Calculations on O interstitial near the interface of SiO2 and Si0.5Ge0.5(001) strained to Si (3.7 Å past interface 2 into the amorphous SiO2, for q = 0 bound to 1 O + 1 Si, for q = -2 bound to 2 Si) with TASK (remark: one site in one model; one charge is only metastable; its depth differs with its charge; the same calculation in HSE06 missed its lab check) yield an energy of the 0/-1 transition level relative to the valence-band edge of Si0.5Ge0.5 of -1.15 eV.